DFT results

compound; case; method; remark; O K-edge XANES peak energy (peak 5 of 5) [eV]
a-InGaZnO4 at a low density of 4.75 g/cm³; "O atom (neighbours Zn at 1.87 Å (which has 3 O), Zn at 1.95 Å (4 O), Ga at 2.04 Å (3 O); 2.96 Å from the defect) at an O vacancy (charge 0; the missing O was bonded to 1 In and 2 Ga; nearest metals Ga at 1.5 Å, In at 1.9 Å, Ga at 2.7 Å, Zn at 3.2 Å and Zn at 3.3 Å), smeared by 1 eV, energy axis anchored to the peak position measured for ZnO"; r2SCAN with half a core hole; "such values missed their lab check; a learned potential made the glass"; 547.4
amorphous In-Ga-Zn oxide (In:Ga:Zn = 4:1:1); "O atom (neighbours In at 2.06 Å (which has 4 O), Ga at 2.14 Å (5 O), In at 2.19 Å (5 O), Zn at 2.28 Å (5 O); 2.59 Å from the defect) at an O vacancy (charge +2; the missing O was bonded to 3 In and 1 Ga; nearest metals In at 2.2 Å, In at 2.4 Å, Ga at 2.6 Å, In at 2.8 Å and In at 3.8 Å), 1 eV broadening, energy scale calibrated to ZnO's measured peak"; LAK with a full core hole on r2SCAN geometries; "such values missed their lab check; a learned potential made the glass"; 546.1
non-crystalline In–Ga–Zn oxide with [In]:[Ga]:[Zn] = 1:1:4; "O atom (neighbours Ga at 1.89 Å (which has 4 O), Zn at 1.91 Å (4 O), In at 2.13 Å (5 O); 2.3 Å from the defect) at an O vacancy (charge +2; the missing O was bonded to 1 In, 1 Ga and 1 Zn; nearest metals In at 2.3 Å, Zn at 2.5 Å, Ga at 2.7 Å, In at 3.4 Å and In at 3.5 Å), smeared by 1 eV, energy axis anchored to the peak position measured for ZnO"; r2SCAN with half a core hole; "such values missed their lab check; a learned potential made the glass"; 547.2
amorphous In-Ga-Zn oxide (In:Ga:Zn = 2:1:2); "O atom (of a hydroxyl; neighbours Zn at 2.11 Å (which has 4 O), In at 2.28 Å (5 O), In at 2.48 Å (5 O); H at 0.982 Å; 0.98 Å from the defect) at interstitial H (charge +1; as a hydroxyl; nearest metals In at 2.5 Å, Zn at 2.7 Å, In at 2.8 Å, Ga at 2.9 Å and In at 3.1 Å), 1 eV broadening, energy scale calibrated to ZnO's measured peak"; LAK with a full core hole on r2SCAN geometries; "such values missed their lab check; a learned potential made the glass"; 547.1
non-crystalline In–Ga–Zn oxide with [In]:[Ga]:[Zn] = 2:1:1; O atom (neighbours Ga at 1.88 Å (which has 4 O), Zn at 1.94 Å (4 O), Zn at 2.14 Å (4 O), Zn at 2.20 Å (4 O)), defect-free quenched configuration #4, spectral broadening 1 eV, measured ZnO peak used as the energy calibration standard; r2SCAN with half a core hole; "such values missed their lab check; a learned potential made the glass"; 547.1
non-crystalline In–Ga–Zn oxide with [In]:[Ga]:[Zn] = 1:2:1; "O atom (neighbours Ga at 1.86 Å (which has 5 O), Zn at 1.91 Å (4 O), In at 2.06 Å (5 O); 2.53 Å from the defect) at an O vacancy (charge +2; the missing O was bonded to 1 In and 2 Ga; nearest metals In at 1.8 Å, Ga at 1.9 Å, Ga at 2.2 Å, Ga at 3.5 Å and Zn at 3.7 Å), smeared by 1 eV, energy axis anchored to the peak position measured for ZnO"; r2SCAN with a full core hole; "such values missed their lab check; a learned potential made the glass; includes a lasting rearrangement of the glass"; 543.9